hydroxylated m-ZrO₂(-111) at a bridging OH coverage of 4.5 nm⁻², C atom (bonded to O and 2 C, and to O of the surface) of intact adsorbed acetylacetone (enol), at a coverage of 0.75/nm²
functional: PBEsol ΔSCF on r2SCAN+rVV10 geometries
remark: its lab check passed, but had no case like this; at best metastable, as a reacted form is lower; a bond of the surface opens
core-level C 1s binding energy (from the vacuum level of the adsorbate-free surface, calibrated to one measured line): 292.87 eV

bare Ru(0001), C atom (bonded to 2 C and N, and to Ru of the surface; C-C 1.42 to 1.44 Å, C-N 1.42 Å, C-surface Ru 2.35 Å) of intact adsorbed benzotriazole, coverage 0.99 per nm²
functional: r2SCAN ΔSCF on r2SCAN+rVV10 geometries
remark: its lab check passed, but had no case like this
core-level C 1s binding energy (from the Fermi level, calibrated to one measured line): 285.51 eV

gaseous phenol, C atom (bonded to O and 2 C), isolated gas-phase molecule
functional: r2SCAN ΔSCF on r2SCAN+rVV10 geometries
core-level C 1s binding energy (from the vacuum level, calibrated to one measured line): 292.06 eV
core-level C 1s binding-energy shift (relative to C bonded to 4 H in gaseous CH4): 1.22 eV
initial-state part of the C 1s shift (relative to C bonded to 4 H in gaseous CH4): 2.44 eV
final-state (screening) part of the C 1s shift (relative to C bonded to 4 H in gaseous CH4): -1.22 eV

clean Mo(110) surface, C atom (bonded to H, 2 C and Ru; one of 4 alike) of intact adsorbed (benzene)(1,3-cyclohexadiene)ruthenium, at a coverage of 0.89/nm²
functional: RPBE ΔSCF on r2SCAN+rVV10 geometries
remark: its lab check passed, but had no case like this; partly dissociated, with a bond stretched by over 18%
core-level C 1s binding energy (from the Fermi level, calibrated to one measured line): 284.49 eV

fluorinated (-111) facet of m-HfO₂ (θ_F = 18.3 nm⁻²), C atom (bonded to 3 H and Si; one of 2 alike) of intact adsorbed SiMe2(NMe2)2, at a coverage of 0.76/nm²
functional: PBEsol ΔSCF on r2SCAN+rVV10 geometries
remark: its lab check passed, but had no case like this; the surface is metastable, as it has a lower form; a bond of the surface opens
core-level C 1s binding energy (from the vacuum level of the adsorbate-free surface, calibrated to one measured line): 292.06 eV

(101) surface of α-cristobalite SiO₂ with a single-silanol density of 4.9 nm⁻², C atom (in C4H12NO3Si; bonded to 3 H and N) of the adsorbed product of the step O-SiMe2(NMe2)* + O3 → O-SiMe2(NMeCH2-OOOH)* (earlier: SiMe2(NMe2)2 binds at O-H and loses NMe2 as HNMe2), at a coverage of 0.61/nm²
functional: HSE06 ΔSCF on r2SCAN+rVV10 geometries
remark: its lab check passed, but had no case like this; the product may have lower forms
core-level C 1s binding energy (from the vacuum level of the adsorbate-free surface, calibrated to one measured line): 291.56 eV

clean Ir(111) surface, C atom (bonded to 3 H and N; one of 4 alike) of intact adsorbed SiMe2(NMe2)2, at a coverage of 0.98/nm²
functional: RPBE ΔSCF on r2SCAN+rVV10 geometries
remark: its lab check passed, but had no case like this
core-level C 1s binding energy (from the Fermi level, calibrated to one measured line): 285.51 eV

InGaZnO₄ (amorphous, bare surface), C atom (in C2H5Zn; bonded to 2 H, C and Zn) of reacted ZnEt2 (split into C2H5Zn (on O) and C2H5 (on In)), at a coverage of 0.86/nm²
functional: r2SCAN ΔSCF on r2SCAN+rVV10 geometries
remark: its lab check passed, but had no case like this; one small patch, and a learned potential made the glass; other products may be lower
core-level C 1s binding energy (from the vacuum level of the adsorbate-free surface, calibrated to one measured line): 288.83 eV

clean Cu(111) surface, C atom (in C6H16NSi; bonded to 3 H and C; one of 4 alike) of reacted SiH3(NiPr2) (split into C6H16NSi (on Cu) and H (on Cu)), at a coverage of 1.14/nm²
functional: RPBE ΔSCF on r2SCAN+rVV10 geometries
remark: its lab check passed, but had no case like this; other products may be lower; the hole is probably overscreened in this small cell; a charge-transfer final state, so the main line may lie higher
core-level C 1s binding energy (from the Fermi level, calibrated to one measured line): 285.35 eV

bare (110) face of RuAl, C atom (in C2CoNO3; bonded to O and Co, and to 2 Ru and Al of the surface) of reacted Co(CO)3(NO) (split into C2CoNO3 (on Al and Ru) and CO (on Ru)), at a coverage of 1.00/nm²
functional: r2SCAN ΔSCF on r2SCAN+rVV10 geometries
remark: its lab check passed, but had no case like this; other products may be lower
core-level C 1s binding energy (from the Fermi level, calibrated to one measured line): 285.30 eV

beta-Ga₂O₃ (010) (clean surface), C atom (in C2H5S; bonded to 2 H, C and S) of reacted EtSH (split into C2H5S (on Ga) and H (on O)), at a coverage of 0.73/nm²
functional: r2SCAN ΔSCF on r2SCAN+rVV10 geometries
remark: its lab check passed, but had no case like this; the surface is metastable, as it has a lower form; other products may be lower
core-level C 1s binding energy (from the vacuum level of the adsorbate-free surface, calibrated to one measured line): 290.97 eV

clean W(110) surface, C atom (bonded to 2 O and C, and to W of the surface) of intact adsorbed acetic acid, at a coverage of 0.88/nm²
functional: r2SCAN ΔSCF on r2SCAN+rVV10 geometries
remark: its lab check passed, but had no case like this; at best metastable, as a reacted form is lower
core-level C 1s binding energy (from the Fermi level, calibrated to one measured line): 286.50 eV

bare, unpassivated (001) surface of the C54 polymorph of TiSi₂, C atom (bonded to 3 H and S) of intact adsorbed MeSH, at a coverage of 0.64/nm²
functional: PBEsol ΔSCF on r2SCAN+rVV10 geometries
remark: its lab check passed, but had no case like this; the thin slab distorts; the surface is metastable, as it has a lower form
core-level C 1s binding energy (from the Fermi level, calibrated to one measured line): 285.58 eV

bare NiSi(010), in the setting Pnma, whose b is the shortest axis, C atom (bonded to 3 H and C) of intact adsorbed acetic acid, coverage 0.89 per nm²
functional: RPBE ΔSCF on r2SCAN+rVV10 geometries
remark: its lab check passed, but had no case like this; the thin slab distorts; the surface is metastable, as it has a lower form; at best metastable, as a reacted form is lower
core-level C 1s binding energy (from the Fermi level, calibrated to one measured line): 284.79 eV

(2×1)-reconstructed Si(100) surface with each dimer atom capped by one H, C atom (in C4H9O; bonded to 3 H and C) of reacted butanal (turned into C4H9O (with H from the slab, on Si)), at a coverage of 0.85/nm²
functional: PBEsol ΔSCF on r2SCAN+rVV10 geometries
remark: other products may be lower
core-level C 1s binding energy (from the vacuum level of the adsorbate-free surface, calibrated to one measured line): 289.46 eV

clean Rh(111) surface, C atom (bonded to H, 2 C and Zr; one of 5 alike) of intact adsorbed ZrCp(NMe2)3, at a coverage of 1.01/nm²
functional: RPBE ΔSCF on r2SCAN+rVV10 geometries
remark: its lab check passed, but had no case like this; the hole is probably overscreened in this small cell; a charge-transfer final state, so the main line may lie higher
core-level C 1s binding energy (from the Fermi level, calibrated to one measured line): 284.95 eV